First-principles data

gaseous TeS⁺ (doublet, cation of: tellurium monosulfide) was studied in ωB97X-D3(BJ), where its R_Te–S equals 2.124 Å.

Within ωB97M-V//PBE0-D3(BJ), the gas-phase reaction [MoCl5]2 → 2 MoCl5 (remark: not checked against measurements; a ground state's spin is unsure) is found to have a heat of dissociation at 298 K of 53.0 kJ mol⁻¹, a ΔG<sub>rxn</sub> at 298 K and 1 bar of -5 kJ mol⁻¹, a ΔG<sub>rxn</sub> at 500 K and 1 bar of -46 kJ mol⁻¹ and a ΔG<sub>rxn</sub> at 700 K and 1 bar of -86 kJ mol⁻¹.

Within rev-vdW-DF2//r²SCAN+rVV10, the reaction GaI3* → Ga vacancy + GaI3(g) at a top Ga atom (originally bonded to 5 F) on (01-12) GaF<sub>3</sub> at the fivefold site (2.01 nm² surface cell) (remark: not checked against measurements; a state may be metastable) is found to have a desorption energy of the volatile etch product of 1.98 eV.

Within B2GP-PLYP-D3(BJ)//ωB97X-D3(BJ), the gas-phase dissociative electron attachment e⁻ + MoOCl(OtBu) → MoCl(OtBu)⁻ + O (remark: not checked against measurements) is found to have a 0 K thermochemical threshold energy of 5.56 eV.

An O atom (bonded to 1 In and 2 Ga at 1.90 to 2.20 Å) in amorphous In-Ga-Zn-O (In:Ga:Zn = 1:4:1) (pristine structure from quench run 1) was studied in r²SCAN with semicore states (remark: such values missed their lab check; a learned potential made the glass), where its C_Q(¹⁷O) equals 5.68 MHz.

Within r²SCAN+rVV10, pseudomorphic Fe/MgO(100) with a clean substrate surface is found to have a pseudomorphic strain of the layer relative to its own body-centred cubic (100) plane (positive when stretched) of 3.9 %.

CHNH adsorbed on Mo/Si-terminated tetragonal MoSi2(110) was studied in optB88-vdW//rev-vdW-DF2 (remark: the same calculation in rev-vdW-DF2 missed its lab check), where its formation energy relative to CH<sub>4</sub>(g), NH<sub>3</sub>(g) and H<sub>2</sub>(g) equals 0.42 eV.

the formation of (CH<sub>3</sub>)<sub>3</sub>CN* and H* from (CH<sub>3</sub>)<sub>3</sub>CNH* on the Mo/N-terminated β-Mo<sub>2</sub>N(001) slab was studied in RPBE//rev-vdW-DF2 (remark: not checked against measurements), where its energy change of the surface reaction, each species adsorbed on its own equals -0.23 eV.

OH adsorbed on the bare (111) facet of Cu (intact molecule, surface coverage 1.14 nm^-2) was studied in RPBE (remark: the same calculation in r2SCAN+rVV10 missed its lab check), where its E<sub>ad</sub> (negative values indicate attraction to the surface) equals -2.63 eV.

Within GGA-PBEsol, the [1-11]-oriented step edge on the (110) face of WSi<sub>2</sub> (C11b structure, unreconstructed, one layer high, from the vicinal (2 1 -1) surface with terraces 5.9 Å wide, lowest-energy edge termination in PBEsol at midway chemical potentials, whose least coordinated atom is Si with 5 neighbours, stoichiometric) (remark: such dipoles came out smaller than the few measured ones) is found to have a step-edge dipole p<sub>step</sub> per unit cell along the step (positive if the work function drops) of -0.185 D.

Within GGA-PBEsol, an Y<sub>Si</sub> center in 3C-SiC (No. 216) (defect charge of -1) (remark: from a small supercell, whose images affect the defect strongly) is found to have a direction-independent on-site spring constant k of yttrium of 21.4 eV/Å².

Within CCSD(T)//ωB97X-D3(BJ), the gas-phase dissociative electron attachment e⁻ + SiMe2(NHSiMe3) → SiMe(NHSiMe3) + CH3⁻ (remark: not checked against measurements) is found to have a 0 K thermochemical threshold energy of 2.04 eV.

Within r²SCAN+rVV10, the reaction Si-N + H2 → Si-H + H-N of one molecule with one Si-N bond in hydrogenated amorphous silicon carbonitride (SiCN:H) with 39% H (modelled as Si36N22C28H54) (at one 1.78 Å bond picked as typical, with the attacked Si bonded to 3 N and 1 C, and the leaving N to 3 Si at angles of 120° and 125° to the bond) (remark: barely checked against measurements; the glass is a bond-switching model; other bonds change too; probably about 0.2 eV too low, to judge by coupled cluster on molecules; the highest of 3 saddles; a higher saddle may lie on the way) is found to have an E<sub>TS</sub> (vs. free gas + empty glass) of 2.25 eV and an activation energy relative to the molecule's lowest-energy state next to the bond of 2.33 eV.

Within rev-vdW-DF2//r²SCAN+rVV10, the otherwise clean (10-10) surface of wurtzite ZnO at an adsorbed hydrogen coverage of 1.5 atoms nm⁻² (1.34 nm² surface cell) is found to have a change in vacuum level on surface modification, aligned to the potential in the slab interior of 0.08 eV.

Within r²SCAN+rVV10//rev-vdW-DF2, Ti(NH<sub>3</sub>)Cl<sub>4</sub>(ads) → Ti(NH<sub>3</sub>)Cl<sub>3</sub>(ads) + Cl(ads) on TiN(100) with mixed N/Ti termination (remark: this method puts whole depositions too far uphill) is found to have an energy change of the surface reaction, each species adsorbed on its own of 0.80 eV.

AlCl3 adsorbed on a full inhibitor layer of (dimethylamino)trimethylsilane (bound by SiMe3(NMe2) + H* → SiC3H9* + C2H7N; 2.8 per nm²) on amorphous SiO2 with 4.1 OH per nm² (1.45 nm² cell) was studied in transition-state theory on rev-vdW-DF2//r²SCAN+rVV10 (remark: not checked against measurements; one patch of a glass that a learned potential made; the slab has a lower form; with estimated vibrations), where its activation energy for molecular desorption from the Arrhenius equation at 250 °C equals 0.68 eV, its decadic logarithm of the molecular desorption rate constant in s⁻¹ at 150 °C equals 9.4, its decadic logarithm of the molecular desorption rate constant in s⁻¹ at 250 °C equals 11.0 and its decadic logarithm of the molecular desorption rate constant in s⁻¹ at 350 °C equals 12.0.